At the r2SCAN+rVV10 level, the band of the O-H stretch of weakly hydrogen-bonded OH bonded to Si (the lower in wavenumber of 2 such; one mode per cell) at the reacting site before the step O-H* + SiH2I2 → O-SiH2I* + HI on SiO2(101) (α-cristobalite, 4.9 single silanols/nm²) (1.6 nm² cell) shows a mean length of the stretching bonds of 0.968 Å, a Cartesian force constant between the bond's two atoms (along the bond) of 47.1 eV/Å² and a hydrogen-bond length from H to O of 2.30 Å.